{"compound": "AlGa2Sr(010) surface", "space_group": "Pnma", "system": "10.4 Å thick film", "method": "r2SCAN meta-GGA", "work function Φ [eV]": 3.68}
{"compound": "CoFe2Pt(100) surface", "space_group": "I-4m2", "system": "7.2 Å thick film", "method": "HISS", "remark": "doubtful", "work function Φ [eV]": 4.23}
{"compound": "CuPd3Pt2(110) surface", "space_group": "P4/mmm", "system": "5.8 Å thick film", "method": "HSEsol", "work function Φ [eV]": 5.33}
{"compound": "Ni4Pd", "system": "(110)-oriented slab, ~9 Å thick ({100} of the parent cubic lattice), outermost Pd replaced by Au", "method": "r2SCAN meta-GGA", "work function Φ [eV]": 4.99}